First-principles data

Compound	Space group	Case	Functional	Remark	Formation energy for E_F in the middle of the band gap [eV]
V3BiSr2O11	P-1, no. 2	antisite vanadium on the bismuth sublattice, defect formation energy minimized over growth conditions	r2SCAN with HSE06 band edges	further charges may be stable	0.48